With LAK on r2SCAN geometries, we obtain for an O atom (neighbours Zn at 1.94 Å (which has 4 O), Ga at 1.99 Å (4 O), In at 2.10 Å (4 O), Zn at 2.11 Å (5 O); 2.41 Å from the defect) at an O vacancy (charge +2; the missing O was bonded to 1 In, 1 Ga and 1 Zn; nearest metals Zn at 2.5 Å, In at 2.8 Å, Ga at 2.9 Å, Ga at 3.2 Å and Zn at 3.3 Å) in amorphous In-Ga-Zn oxide (In:Ga:Zn = 1:2:1) (remark: such values missed their lab check; a learned potential made the glass; the sign means little, as η is near 1) a ¹⁷O NMR quadrupolar coupling parameter C_Q of 1.75 MHz and an electric field gradient asymmetry parameter of 0.81.
With LAK on r2SCAN geometries, we obtain for an O atom (bonded to 2 In and 1 Ga; 2.67 Å from the defect) at an O vacancy (charge +2; the missing O was bonded to 4 In; nearest metals In at 2.2 Å, In at 2.4 Å, In at 2.6 Å, Ga at 2.7 Å and In at 2.8 Å) in amorphous In-Ga-Zn oxide (In:Ga:Zn = 2:3:1) (remark: such values missed their lab check; a learned potential made the glass) a ¹⁷O NMR quadrupolar coupling parameter C_Q of 5.21 MHz.
With r2SCAN, we obtain for an O atom (bonded to 2 In and 2 Zn; 2.66 Å from the defect) at an O vacancy holding one H (charge +1; as H on metal; the missing O was bonded to 2 In and 1 Zn; nearest metals In at 2.1 Å, Zn at 2.5 Å, Zn at 2.6 Å, In at 2.7 Å and Zn at 3.2 Å) in amorphous In-Ga-Zn oxide (In:Ga:Zn = 2:1:2) (remark: such values missed their lab check; a learned potential made the glass) a ¹⁷O NMR quadrupolar coupling parameter C_Q of 2.73 MHz and an electric field gradient asymmetry parameter of 0.72.
With HSE06 on r2SCAN geometries, we obtain for an O atom (bonded to 4 In; 2.49 Å from the defect) at interstitial H (charge +1; as a hydroxyl; nearest metals In at 2.6 Å, In at 2.6 Å, Zn at 2.7 Å, Zn at 2.7 Å and In at 3.0 Å) in In-Ga-Zn oxide (amorphous, 5:1:6 metal atomic ratio) (remark: such values missed their lab check; a learned potential made the glass) a ¹⁷O NMR quadrupolar coupling parameter C_Q of -1.61 MHz.
Calculations on an O atom (bonded to 2 In and 2 Zn; to 2 In and 1 Zn without the defect; 2.90 Å from the defect) at an O vacancy holding two H (charge +2; as one H on metal and a hydroxyl; the missing O was bonded to 3 In and 1 Zn; nearest metals In at 2.1 Å, In at 2.3 Å, Zn at 2.3 Å, In at 2.6 Å and Ga at 3.3 Å) in In-Ga-Zn oxide (amorphous, 4:1:1 metal atomic ratio) with r2SCAN (remark: such values missed their lab check; a learned potential made the glass; the sign means little, as η is near 1) yield a ¹⁷O NMR quadrupolar coupling parameter C_Q of 2.22 MHz and an electric field gradient asymmetry parameter of 0.98.
With r2SCAN, we obtain for an O atom (bonded to 3 In and 1 Zn; 3.42 Å from the defect) at an O vacancy (charge +2; the missing O was bonded to 2 In and 2 Zn; nearest metals Zn at 2.2 Å, In at 2.5 Å, Zn at 2.6 Å, In at 2.7 Å and Zn at 3.6 Å) in In-Ga-Zn oxide (amorphous, 3:1:1 metal atomic ratio) (remark: such values missed their lab check; a learned potential made the glass) a ¹⁷O NMR quadrupolar coupling parameter C_Q of 2.34 MHz and an electric field gradient asymmetry parameter of 0.70.
With LAK on r2SCAN geometries, we obtain for an O atom (bonded to 2 Ga and 2 Zn at 1.84 to 2.30 Å) in a-GaZnO (Ga:Zn = 1:2) (pristine, quenched model 6) (remark: such values missed their lab check; a learned potential made the glass) a ¹⁷O NMR quadrupolar coupling parameter C_Q of 2.75 MHz.
Calculations on an O atom (bonded to 1 In and 2 Ga; 3.63 Å from the defect) at an O vacancy (charge +2; the missing O was bonded to 1 In, 2 Ga and 1 Zn; nearest metals In at 2.0 Å, Ga at 2.3 Å, Zn at 2.4 Å, Ga at 2.4 Å and In at 2.7 Å) in In-Ga-Zn oxide (amorphous, 1:3:2 metal atomic ratio) with LAK on r2SCAN geometries (remark: such values missed their lab check; a learned potential made the glass; includes a lasting rearrangement of the glass) yield a ¹⁷O NMR quadrupolar coupling parameter C_Q of 3.88 MHz.